DFT results

The Zn_{Ga}-As_{Ga} complex in zinc-blende GaAs (charge -1, atom: As with 3 Ga at 2.42 to 2.43 Å and 1 Zn at 2.43 Å, 2.4 Å from the defect) was studied in PBEsol ΔSCF on r2SCAN geometries (remark: such values missed their lab check; one k-point can split like atoms by about 0.3 eV), where its As 3d core-level shift (CLS) referenced to the ideal bulk crystal equals -0.43 eV.
Within r2SCAN ΔSCF, the v_{In}-Si_{In} complex in CuAu-I ordered In0.5Ga0.5As (In and Ga in alternate (001) planes (the real alloy is mostly random), charge -2, atom: As with 2 Ga at 2.45 Å and 1 In at 2.61 Å, 2.2 Å from the defect) (remark: such values missed their lab check; one k-point can split like atoms by about 0.3 eV) is found to have an As 3d core-level shift (CLS) referenced to the ideal bulk crystal of -0.95 eV, an initial-state contribution to the As 3d core-level shift relative to the perfect crystal of -0.93 eV and a final-state term of the As 3d CLS (referenced to the defect-free bulk) of -0.02 eV.
The H_{i}-Si_{Al} complex in B3 AlAs (charge 0, atom: As with 3 Al at 2.46 Å and 1 Si at 2.84 Å, 2.8 Å from the defect) was studied in r2SCAN ΔSCF (remark: such values missed their lab check; one k-point can split like atoms by about 0.3 eV), where its As 3d core-level shift (CLS) referenced to the ideal bulk crystal equals -0.37 eV, its initial-state contribution to the As 3d core-level shift relative to the perfect crystal equals -0.22 eV and its final-state term of the As 3d CLS (referenced to the defect-free bulk) equals -0.15 eV.
Within r2SCAN ΔSCF on HSE06 geometries, an As atom (bonded to 1 Al at 2.43 Å and 3 Ga at 2.45 to 2.48 Å; 4.1 Å from the defect's centre; 4.9 Å into the Al0.25Ga0.75As from the interface) at Ga on As's site (charge -1; spin moment 1 μB; 4.9 Å into the Al0.25Ga0.75As from the interface) in a stack of pseudomorphic Al0.25Ga0.75As/GaAs(001) (remark: atoms' shifts narrowly missed their lab check; one small model of the interface; the alloy is an ordered stand-in; the mean of any spin-split line; not converged with the cell's size) is found to have an As 3d BE shift vs. the same atom without the defect of -0.37 eV.